Relaxed structures from a DFT study of the aqueous cleavage of the Si-C bond of SiF3-C6H5 (a cluster model of a low-k film, as made or after a plasma) by HF2⁻; 3 further explicit waters

They can include metastable forms and fragments. Learned potentials proposed many of the starting structures.

The reactants' complex (6 C, 5 F, 12 H, 3 O and 1 Si atoms, charge -1, singlet), relaxed in B3LYP-D4 in a continuum of water:
27
pbc="F F F"
F 1.801 -0.075 -3.211
Si 0.614 -0.428 -2.187
F 1.216 -1.655 -1.366
F -0.552 -0.962 -3.132
C 0.173 1.028 -1.188
C -1.077 1.66 -1.331
C -1.391 2.779 -0.557
C -0.464 3.274 0.368
C 0.783 2.655 0.514
C 1.103 1.538 -0.261
F -1.015 -3.692 0.01
F -1.553 -1.527 -0.478
O -1.265 -0.139 1.773
O 1.333 -1.034 2.377
O 1.29 -3.665 1.358
H -1.81 1.276 -2.043
H -2.364 3.264 -0.671
H -0.714 4.146 0.977
H 1.506 3.042 1.236
H 2.078 1.062 -0.133
H -1.282 -2.621 -0.242
H -1.395 -0.597 0.906
H -1.237 0.804 1.553
H 1.335 -1.948 2.015
H 0.434 -0.692 2.174
H 1.999 -3.784 0.708
H 0.455 -3.711 0.833

The products' complex (6 C, 5 F, 12 H, 3 O and 1 Si atoms, charge -1, singlet), relaxed in B3LYP-D4 in a continuum of water:
27
pbc="F F F"
F -1.113 1.234 3.169
Si -1.119 -0.384 2.922
F 0.561 -0.41 3.108
F -2.796 -0.345 2.747
C -0.455 1.294 -1.559
C 0.683 0.944 -2.295
C 1.955 1.085 -1.728
C 2.088 1.575 -0.422
C 0.949 1.927 0.314
C -0.321 1.787 -0.256
F -1.279 -1.316 4.258
F -2.57 -1.548 -0.338
O 1.223 -1.711 0.12
O -0.994 -1.074 1.41
O -0.459 -2.38 -1.967
H 0.578 0.559 -3.313
H 2.844 0.811 -2.302
H 3.081 1.686 0.022
H 1.052 2.309 1.332
H -1.21 2.057 0.319
H -0.087 -1.276 1.034
H 0.72 -1.967 -0.692
H 1.674 -0.886 -0.123
H -1.946 -1.327 0.442
H -1.448 1.181 -2.001
H -1.279 -2.087 -1.518
H -0.33 -1.739 -2.684

An intermediate (6 C, 5 F, 12 H, 3 O and 1 Si atoms, charge -1, singlet), relaxed in B3LYP-D4 in a continuum of water:
27
pbc="F F F"
F -1.24 2.271 1.293
Si -2.556 1.456 0.497
F -3.426 1.689 1.873
F -2.535 2.662 -0.623
C -1.541 -0.092 0.223
C -1.665 -0.83 -0.973
C -0.891 -1.973 -1.203
C 0.006 -2.42 -0.226
C 0.132 -1.711 0.973
C -0.623 -0.554 1.186
F -3.947 0.824 -0.247
F 2.764 1.07 1.61
O 1.234 2.29 0.239
O 1.334 0.604 -1.859
O 3.244 -0.772 -0.401
H -2.371 -0.507 -1.741
H -0.993 -2.519 -2.145
H 0.605 -3.318 -0.4
H 0.828 -2.055 1.742
H -0.493 -0.003 2.12
H 2.076 1.619 1.043
H 0.328 2.291 0.626
H 1.18 1.726 -0.582
H 2.011 0.031 -1.423
H 0.522 0.07 -1.852
H 2.879 -1.634 -0.149
H 3.138 -0.214 0.399

An intermediate (6 C, 5 F, 12 H, 3 O and 1 Si atoms, charge -1, singlet), relaxed in B3LYP-D4 in a continuum of water:
27
pbc="F F F"
F -1.942 -0.756 1.7
Si -2.032 0.919 1.164
F -2.458 0.318 -0.48
F -2.274 2.524 0.614
C -0.16 0.93 0.682
C 0.323 1.726 -0.376
C 1.679 1.755 -0.731
C 2.605 0.97 -0.033
C 2.155 0.167 1.022
C 0.799 0.157 1.368
F -3.709 0.838 1.518
F -1.727 1.45 2.767
O -1.207 -1.56 -1.591
O 1.03 -0.774 -2.586
O -0.789 -2.828 0.574
H -0.377 2.345 -0.943
H 2.015 2.395 -1.552
H 3.663 0.987 -0.307
H 2.866 -0.45 1.579
H 0.481 -0.475 2.2
H 1.691 -1.483 -2.533
H -1.696 -0.762 -1.194
H -1.163 -2.087 1.114
H -0.98 -2.153 -0.776
H 0.155 -2.857 0.799
H 1.373 -0.063 -2.011
H -0.319 -1.235 -1.987

An intermediate (6 C, 5 F, 12 H, 3 O and 1 Si atoms, charge -1, singlet), relaxed in B3LYP-D4 in a continuum of water:
27
pbc="F F F"
F -3.388 1.805 -0.501
Si -2.286 0.559 -0.143
F -3.083 0.357 1.349
F -3.221 -0.602 -0.93
C -0.851 -0.604 0.367
C -0.321 -1.531 -0.551
C 0.732 -2.389 -0.213
C 1.293 -2.339 1.069
C 0.775 -1.438 2.007
C -0.285 -0.593 1.657
F 1.371 2.24 0.865
F -1.469 0.994 -1.621
O 2.452 0.546 -0.415
O -1.279 2.107 0.726
O 1.005 0.718 -2.628
H -0.731 -1.585 -1.563
H 1.121 -3.094 -0.953
H 2.12 -3.001 1.337
H 1.198 -1.393 3.014
H -0.671 0.098 2.41
H -1.558 2.959 0.353
H 2.271 -0.33 -0.031
H 1.952 0.565 -1.285
H 1.193 1.542 -3.103
H 1.856 1.476 0.324
H -0.289 2.111 0.733
H 0.092 0.823 -2.276
